wurtzite-structure GaN containing 8.33 at.% calcium and 8.33 at.% silicon relative to total cations, (0001) film, equibiaxial strain 0%, one SQS realization, cell contents Ga$_{40}$Ca$_4$Si$_4$N$_{48}$
functional: LDA
remark: not checked against measurements
clamped static relative permittivity perpendicular to the c axis: 10.28
static dielectric constant along c at fixed strain: 11.25